First-principles data

Task: estimate the scalar-relativistic LDA result for an isolated pair of neutral S and Tl atoms (lowest electronic state found, relative to the separate atoms) (remark: not checked against measurements; lacks spin-orbit coupling, which matters here).
Answer: pair interaction energy at an interatomic distance of 1 Å 143.8 eV, pair interaction energy at an interatomic distance of 1.1 Å 91.72 eV, pair interaction energy at an interatomic distance of 1.2 Å 58.97 eV, pair interaction energy at an interatomic distance of 1.3 Å 37.61 eV, pair interaction energy at an interatomic distance of 1.4 Å 23.33 eV and pair interaction energy at an interatomic distance of 1.5 Å 13.70 eV